Calculated properties

crystal; space group; case; theory; result
HfNb2Ru3N6 (hafnium niobium ruthenium nitride); P312; -; r²SCAN-L; electronic density of states near the Fermi level (within about 0.4 eV) 0.498 states/eV per atom
GaAl2P2Sb; I-4m2; 1 GPa; r2SCAN meta-GGA; theoretical VBM–CBM gap 1.3 eV
ZnSc2SnN4 (zinc scandium tin nitride); I-4; -; MACE-MPA-0+D3(BJ) (machine-learned potential); "c44 53.31 GPa; isotropic Poisson ratio (VRH) 0.366; longitudinal acoustic velocity (polycrystalline average) 6.025 km/s; polycrystalline shear wave velocity 2.769 km/s; θD from elastic constants 385.9 K"
AlB2N3; P3m1; +2% biaxial strain in the (11-20) plane, other dimensions held; GW (G0W0@r²SCAN); theoretical VBM–CBM gap 4.7 eV